Calculated properties

Within HSE06, wurtzite-type GaN with zinc substituted on 12.5% and tin on 12.5% of the cation sites (stress-free, one quasi-random Ga36Zn6Sn6N48 cell, single domain) (remark: not checked against measurements) is found to have a 33 component of the piezoelectric stress tensor e of 0.88 C/m2, a 31 component of the piezoelectric stress tensor e of -0.46 C/m2, a 15 component of the piezoelectric stress tensor e of -0.31 C/m2 and a thin-film piezoelectric stress constant e31,f (clamped) of -0.70 C/m2. Within HSE06, Ca<sub>2</sub>MgPt<sub>2</sub> (space group Immm, no. 71) (remark: not checked against measurements) is found to have an areal ballistic conductance for transport normal to the (001) plane of 0.399 ×10¹⁵ S/m², an areal ballistic conductance for transport normal to the (100) plane of 0.519 ×10¹⁵ S/m², an areal ballistic conductance for transport normal to the (010) plane of 0.540 ×10¹⁵ S/m², an areal ballistic conductance for transport normal to the (110) plane of 0.537 ×10¹⁵ S/m², an areal ballistic conductance for transport normal to the (101) plane of 0.524 ×10¹⁵ S/m² and an areal ballistic conductance for transport normal to the (011) plane of 0.517 ×10¹⁵ S/m². Within binary-encounter-Bethe (BEB) theory on Hartree-Fock orbitals with an ωB97M-V threshold, gaseous Co(NMe2)2 (name: bis(dimethylamido)cobalt) (remark: not checked against measurements; its ionization threshold is unsure; Hartree-Fock's electronic state may differ from DFT's) is found to have a total electron-impact ionization cross section at the peak of 18.6 Å² and an electron kinetic energy at the ionisation cross-section peak (E<sub>peak</sub>) of 79 eV. O<sub>3</sub> on Ge(100)-(2×1) with each dimer atom capped by a single H (coverage 0.78 per nm², reacted: O3H (with H from the surface, on Ge)) was studied in RPBE-D3//r2SCAN+rVV10 (remark: not checked against measurements; other products may be lower), where its energy change on reactive adsorption of the gas-phase molecule (negative if exothermic) equals -2.36 eV.